First-principles data

Crystal & System & Functional & Remark & Result \\
\hline
bare Mo(110) & reaction Mo(PhEt)2 → C16H19Mo* + H* (by C-H scission; Mo(PhEt)2 = bis(ethylbenzene)molybdenum), 1.12 nm² cell, gas at 10 Pa & transition-state theory on r²SCAN+rVV10 & this method missed its lab check on sticking probabilities; a lower path may exist; crowded by its periodic images; the adsorbed molecule has a nearly broken bond & Arrhenius E$_a$ of the reaction from the adsorbed state at 250 °C 0.47 eV; log₁₀ of the Arrhenius prefactor for the surface reaction starting from the adsorbed state, in s⁻¹, at 250 °C 14.0; common logarithm of the forward reaction rate coefficient (per second, from the adsorbed state) at 250 °C 9.5 \\
bare Pt(111) surface & reaction Ru(tmm)(CO)3 → C7H5O3Ru* + H* (by C-H scission; Ru(tmm)(CO)3 = tricarbonyl(trimethylenemethane)ruthenium) at a full inhibitor layer of ethanol (bound by EtOH → C2H5O* + ½ H2; 4.2 per nm²), less one molecule per cell,, in-plane cell area 1.67 nm², pressure of the gas 10 Pa & transition-state theory on rev-vdW-DF2//r²SCAN+rVV10 & not checked against measurements; with estimated vibrations & Arrhenius E$_a$ of the reaction from the adsorbed state at 250 °C 1.17 eV; common logarithm of the forward reaction rate coefficient (per second, from the adsorbed state) at 250 °C 0.5; log10 of the backward rate constant (s⁻¹) at 250 °C 7.7; log10 of the reaction probability at 250 °C -12.7 \\
bare TiN(100) slab & reaction RuO4 → RuO4* (between the inhibitors) at a full inhibitor layer of acetylacetone (enol) (bound by Hacac → C5H7O2* + ½ H2; 3.4 per nm²), in-plane cell area 1.78 nm², pressure of the gas 10 Pa & transition-state theory on r²SCAN+rVV10 & not checked against measurements; each molecule is taken to wait as the bound ion; from a constrained structure, not a true saddle; its electronic state is in doubt; the adsorbed precursor is ionized, so this holds only at about one per cell; the top may be a constrained point on the way into the layer; with estimated vibrations & Arrhenius E$_a$ of the reaction from the adsorbed state at 250 °C 0.81 eV; log₁₀ of the Arrhenius prefactor for the surface reaction starting from the adsorbed state, in s⁻¹, at 250 °C 12.1; common logarithm of the forward reaction rate coefficient (per second, from the adsorbed state) at 250 °C 4.3 \\
α-cristobalite SiO2(101) with 4.9 Si-H per nm² & reaction Si-H* + BuSH → Si-SBu* + H2 (BuSH = butanethiol), 1.63 nm² cell, gas at 10 Pa & transition-state theory on HSE06-D3(BJ)//r²SCAN+rVV10 & r2SCAN+rVV10 missed its lab check on sticking probabilities & Arrhenius E$_a$ of the reaction from the adsorbed state at 250 °C 1.94 eV; common logarithm of the forward reaction rate coefficient (per second, from the adsorbed state) at 250 °C -7.0; log10 of the backward rate constant (s⁻¹) at 250 °C -14.4; log10 of the reaction probability at 250 °C -19.9 \\
bare W(110) & reaction Ru(tmm)(CO)3 → Ru(tmm)(CO)2* + CO* (Ru(tmm)(CO)3 = tricarbonyl(trimethylenemethane)ruthenium) at a full inhibitor layer of butanethiol (bound by BuSH → C4H9* + S* + ½ H2; 2.7 per nm²), less one molecule per cell,, 1.48 nm² cell, gas at 10 Pa & transition-state theory on r²SCAN+rVV10 & not checked against measurements; an unconfirmed saddle; the inhibitors move aside, over an unknown barrier; with estimated vibrations & Arrhenius E$_a$ of the reaction from the adsorbed state at 250 °C 1.20 eV; log₁₀ of the Arrhenius prefactor for the surface reaction starting from the adsorbed state, in s⁻¹, at 250 °C 13.1; common logarithm of the forward reaction rate coefficient (per second, from the adsorbed state) at 250 °C 1.5; log10 of the backward rate constant (s⁻¹) at 250 °C 5.4; log10(r$_{fwd}$ / s⁻¹) per site at 250 °C, reverse reaction neglected 1.5 \\
bare Ru(0001) surface & reaction Ta(NtBu)(NMe2)3 → Ta(NtBu)(NMe2)2* + NMe2* (Ta(NtBu)(NMe2)3 = (tert-butylimido)tris(dimethylamido)tantalum) at a full inhibitor layer of (dimethylamino)trimethylsilane (bound by SiMe3(NMe2) → SiC5H14N* + ½ H2; 1.9 per nm²), less one molecule per cell,, in-plane cell area 1.57 nm², pressure of the gas 10 Pa & transition-state theory on rev-vdW-DF2//r²SCAN+rVV10 & not checked against measurements; an unconfirmed saddle; with estimated vibrations & Arrhenius E$_a$ of the reaction from the adsorbed state at 250 °C 0.25 eV; common logarithm of the forward reaction rate coefficient (per second, from the adsorbed state) at 250 °C 10.7; log10 of the backward rate constant (s⁻¹) at 250 °C 11.6; log10(r$_{fwd}$ / s⁻¹) per site at 250 °C, reverse reaction neglected 4.1 \\
bare Cu(111) & reaction Si(nBu)(OH)3 → C4H11O3Si* + H* (by O-H scission; Si(nBu)(OH)3 = butyltrihydroxysilane), 0.88 nm² cell, gas at 10 Pa & transition-state theory on rev-vdW-DF2//r²SCAN+rVV10 & this method missed its lab check on sticking probabilities; crowded by its periodic images & Arrhenius E$_a$ of the reaction from the adsorbed state at 250 °C 0.81 eV; common logarithm of the forward reaction rate coefficient (per second, from the adsorbed state) at 250 °C 4.5; log10 of the backward rate constant (s⁻¹) at 250 °C 3.7; log10 of the reaction probability at 250 °C -6.2 \\
fully OH-covered 4H-SiC(0001) with one OH on each top Si site & reaction O-H* + MoCl5 → O-MoCl4* + HCl, in-plane cell area 0.98 nm², pressure of the gas 10 Pa & transition-state theory on r²SCAN+rVV10 & this method missed its lab check on sticking probabilities; a higher saddle may lie on the way; on the hexagonally stacked one of this polytype's two terraces & Arrhenius E$_a$ of the reaction from the adsorbed state at 250 °C 0.60 eV; log₁₀ of the Arrhenius prefactor for the surface reaction starting from the adsorbed state, in s⁻¹, at 250 °C 10.5; common logarithm of the forward reaction rate coefficient (per second, from the adsorbed state) at 250 °C 4.7; log10 of the backward rate constant (s⁻¹) at 250 °C 3.6; log10 of the reaction probability at 250 °C -8.4 \\